Zr4TaN4 (space group I4/m); GGA-PBEsol; density of states within about 0.4 eV of the Fermi level 0.326 states/eV per atom
rock-salt TaC (space group Fm-3m); optB88-vdW; density of states within about 0.4 eV of the Fermi level 0.318 states/eV per atom
Mo3ReS4Se4 (space group Pmm2), neutral selenium antisite on the molybdenum site (Se(Mo)) (site 3 of 3), 24-site supercell; r2SCAN+D3(BJ); density of states within about 0.4 eV of the Fermi level 0.367 states/eV per atom
TiNi2Si2 (space group I4/mmm); TPSS; density of states within about 0.4 eV of the Fermi level 0.670 states/eV per atom
MnBiS2Cl (space group Pnma), (010) surface, 7.7 Å film; LDA (remark: not the ground state); largest spin moment on one atom 4.476 μB
TaCo (space group Cmcm); GGA-PBEsol; density of states within about 0.4 eV of the Fermi level 1.116 states/eV per atom
Cr2Hf2C3 (space group P-1), cobalt substituting for chromium (Co(Cr)), substituted fraction x = 1/10; BEEF-vdW; density of states within about 0.4 eV of the Fermi level 0.569 states/eV per atom
trirutile WV2O6, chlorine substituting for oxygen (Cl(O)) (site 1 of 2), substituted fraction x = 1/24; r²SCAN; density of states within about 0.4 eV of the Fermi level 0.281 states/eV per atom; spin polarisation near the Fermi level 96.02 %; net spin moment of the cell 17 μB; largest spin moment on one atom 1.682 μB